Within LAK ΔSCF on r2SCAN geometries, an O atom (neighbours In at 2.03 Å (which has 5 O), In at 2.07 Å (5 O), In at 2.10 Å (6 O); 2.58 Å from the defect) at an O vacancy holding one H (charge +1; as H on metal; the missing O was bonded to 1 In and 3 Zn; nearest metals Zn at 1.9 Å, Zn at 2.3 Å, In at 2.6 Å, Zn at 2.9 Å and Ga at 3.2 Å) in amorphous InGaZnO4 quenched at 270 K/ps (remark: not checked against measurements; a learned potential made the glass; includes a lasting rearrangement of the glass; without the cell's charged background, about 0.2 eV higher per unit of positive charge) is found to have an O 1s core-level shift (CLS) from the mean O binding energy in the pristine film of -0.72 eV.